- K2GeBr4 in Fdd2, orthorhombic: r2SCAN+SOC valence spin splitting 68 meV, conduction spin splitting 35 meV